First-principles data

## HfSiO4 (I4_1/amd), defect pair of a Ti substitutional on Hf and a P substitutional on Si, charge 0, spin 1/2, about C2v symmetry, nucleus: Si with 4 O at 1.63 Å, 3.5 Å from the atom with the most spin, mean of 2 alike
hybrid DFT (HSE06) results
remark: the isotropic part lacks core polarization
²⁹Si HFC Axx (principal value of smallest magnitude): -3.82 MHz
median-magnitude eigenvalue of A(²⁹Si): -3.91 MHz
²⁹Si A-tensor eigenvalue of greatest magnitude: -5.62 MHz

## 4H-SiC, defect pair of a S substitutional on C and C on the Si site, 4H polytype, charge +1, spin 1/2, on the hexagonal site of C and the quasi-cubic site of Si, about Cs symmetry, nucleus: Si with 4 C at 1.87 to 1.89 Å, 2.61 Å from the atom with the most spin, mean of 2 alike
hybrid DFT (HSE06) results
remark: the isotropic part lacks core polarization
²⁹Si HFC Axx (principal value of smallest magnitude): -50.3 MHz
median-magnitude eigenvalue of A(²⁹Si): -51.5 MHz
²⁹Si A-tensor eigenvalue of greatest magnitude: -59.2 MHz

## Si-I, defect pair of substitutional Zn and substitutional Te, charge +1, spin 1/2, about Cs symmetry, nucleus: Si with 4 Si at 2.35 to 2.36 Å, 3.79 Å from the atom with the most spin, mean of 2 alike
hybrid DFT (HSE06) results
remark: probably depends on the cell's size; the isotropic part lacks core polarization
²⁹Si HFC Axx (principal value of smallest magnitude): -2.23 MHz
median-magnitude eigenvalue of A(²⁹Si): -2.35 MHz
²⁹Si A-tensor eigenvalue of greatest magnitude: -11.6 MHz